Calculated properties

Task: estimate the r2SCAN + SOC result for negative charge carriers (e⁻) in monoclinic Pb2WO5 in C2/m.
Answer: S (600 K, doping 1e+18 cm⁻³) -616 uV/K, S (600 K, doping 1e+19 cm⁻³) -418 uV/K, S (600 K, doping 1e+20 cm⁻³) -224 uV/K and S (600 K, doping 1e+21 cm⁻³) -56 uV/K

Q: What does HSE06 + SOC give for monoclinic Sr3Zn2P4 in C2/m?
A: The σ/τ (undoped, 300 K) is 0.015 ×10¹⁸ per Ω m s, the σ/τ (undoped, 600 K) is 0.49 ×10¹⁸ per Ω m s and the σ/τ (undoped, 900 K) is 1.9 ×10¹⁸ per Ω m s.

Task: estimate the r2SCAN + SOC result for negative charge carriers (e⁻) in triclinic lithium yttrium double molybdate (LiYMo2O8) in P-1 (remark: The electrons are so heavy that they may hop rather than move in bands, which the calculation assumes).
Answer: maximum S²σ/τ at 300 K 4.3 ×10¹⁰ W/(m K² s), maximum S²σ/τ at 600 K 5.1 ×10¹⁰ W/(m K² s) and maximum S²σ/τ at 900 K 5.0 ×10¹⁰ W/(m K² s)

Q: What does r2SCAN + SOC give for valence-band holes in rhombohedral potassium fluoroboratoberyllate (KBe2(BO3)F2) in R-3c?
A: The S (900 K, doping 1e+18 cm⁻³) is 835 uV/K, the S (900 K, doping 1e+19 cm⁻³) is 637 uV/K, the S (900 K, doping 1e+20 cm⁻³) is 438 uV/K and the S (900 K, doping 1e+21 cm⁻³) is 242 uV/K.

Q: What does r2SCAN give for monoclinic BaGaTaO5 in C2/c?
A: The ε∞ is 4.01, the ionic contribution to the dielectric constant is 17.8, the refractive index is 2.00, the Δn is 0.056, the reflectance R (hν < Eg) is 0.111 and the optical polarizability is 13.8 Å³ per formula unit.

Task: estimate the r2SCAN and HSE06 result for tetragonal BaAgF4 in I4/mcm.
Answer: static k value 7.3

Task: estimate the r2SCAN result for heazlewoodite (trinickel disulphide).
Answer: per-axis rms displacement of Ni atoms from equilibrium at 298 K 0.073 Å and per-axis rms displacement of S atoms from equilibrium at 298 K 0.070 Å

Q: What does r2SCAN+rVV10 give for monoclinic Tl2PbZrS4 in C2/c?
A: The root-mean-square displacement of thallium atoms along a at 298 K is 0.156 Å, the rms displacement of Tl along the b axis at 298 K is 0.151 Å, the Tl c-axis RMS displacement at 298 K is 0.151 Å, the root-mean-square displacement of lead atoms along a at 298 K is 0.136 Å, the rms displacement of Pb along the b axis at 298 K is 0.117 Å and the Pb c-axis RMS displacement at 298 K is 0.119 Å.

Task: estimate the r2SCAN + SOC result for tetragonal disilver sulfate (Ag2SO4) in I-42m.
Answer: Seebeck tensor component Saa at 900 K without doping -288 uV/K and undoped thermopower at 900 K with ∇T along c -522 uV/K

Q: What does r2SCAN give for CrB-type ScSi in Cmcm?
A: The percent expansion of the a axis for 1% volume expansion is 0.36, the Δb/b (%) per 1% ΔV/V is 0.32 and the percent change in lattice parameter c per 1% change in volume is 0.31.

Task: estimate the r2SCAN and PBEsol+U result for Cu2FeGeSe4 in I-42m (remark: signs depend on the cell's orientation).
Answer: piezoelectric charge coefficient d14 -3.5 pC/N and piezoelectric charge coefficient d36 -0.2 pC/N

Task: estimate the r2SCAN result for cubic lanthanum hexaboride (LaB6) in Pm-3m.
Answer: critical temperature Tc (Coulomb pseudopotential μ* = 0.10) 0.00 K and critical temperature Tc (Coulomb pseudopotential μ* = 0.16) 0.00 K

Q: What does HSE06 + SOC give for negative charge carriers (e⁻) in orthorhombic ZnSiAsP in I2_12_12_1?
A: The peak relaxation-time-normalized power factor at 300 K with S at least 100 μV K⁻¹ in absolute value is 7.0 ×10¹⁰ W/(m K² s) and the peak relaxation-time-normalized power factor at 900 K with S at least 100 μV K⁻¹ in absolute value is 45 ×10¹⁰ W/(m K² s).

Task: estimate the r2SCAN result for K4PbF6 in R-3c.
Answer: Raman shift of the strongest line 365 cm-1, percentage share of the strongest Raman line in the spectrum's area 25, scattering efficiency of the strongest Raman-active phonon 8.9 ×10⁻⁹ per cm per sr, total Raman scattering efficiency 35 ×10⁻⁹ per cm per sr and mean optical dielectric constant 2.20

Q: What does r2SCAN give for tetragonal ZnGa2GeN4 in I-42m?
A: The largest ωLO among the polar modes is 785 cm-1.

Task: estimate the r2SCAN result for NbRuSb half-Heusler.
Answer: maximum e33 over all directions 1.70 C/m2, piezoelectric coefficient d33 maximized over crystal orientation 11.8 pC/N, max. piezo charge constant d (shear mode) 20.5 pC/N, magnitude of the hydrostatic piezoelectric strain constant 0.0 pC/N, highest longitudinal piezoelectric coefficient g 34.9 mV m/N and max. coupling kt² 3.3 %